Simulation summary

| compound | space group | case | method | remark | result |
|---|---|---|---|---|---|
| porous OSG low-k dielectric (SiCOH) with Si:CH3 = 3:2 (represented by Si27C18O45H54) | - | one Ne atom, at the bottleneck of one simulation cell, centered 2.69 Å from the nearest atom of the unperturbed glass, shortest guest–host contact Ne···H 2.71 Å | rev-vdW-DF2 on r2SCAN+rVV10 geometries | not checked against measurements; the glass is a bond-switching model; a lower path may be missing; the top is approximate, as no saddle converged | barrier to permeation (highest point of the easiest path through the glass, relative to the free gas) -0.04 eV; barrier to diffusion (highest point of the easiest path through the glass, relative to the lowest site) 0.05 eV |
| tetragonal Ni2B | I4/mcm | - | r2SCAN + Boltzmann transport | this method missed its lab check | phonon-limited resistivity at 673 K (along a) 24.8 μΩ cm; phonon-limited resistivity at 673 K (along c) 15.9 μΩ cm; phonon-limited resistivity at 673 K (averaged over directions) 20.9 μΩ cm |